Calculated properties

crystal	method	remark	thermodynamic energy threshold E_thr at 0 K [eV]
gas-phase ion-pair dissociation e⁻ + YBr₂ → YBr⁺ + Br⁻ + e⁻	CCSD(T)//ωB97X-D3(BJ)	not checked against measurements	7.54
the gas-phase ion-pair formation e⁻ + ScHEt2 → ScHEt⁺ + C2H5⁻ + e⁻	PBE0-D3(BJ)//ωB97X-D3(BJ)	not checked against measurements	9.02